Calculated properties

r2SCAN meta-GGA gives Cu3In3Sn2 (P4mm) a ΔH_f of 0.17 eV per atom.
GGA-PBE gives ReCoCuPb (F-43m) a theoretical density of 13.98 g/cm³, a mean nearest-neighbour (NN) spacing of 2.710 Å, a unit-cell parameter a of 6.258 Å and a Re-site bond length averaged over the 8 nearest neighbours of 2.710 Å.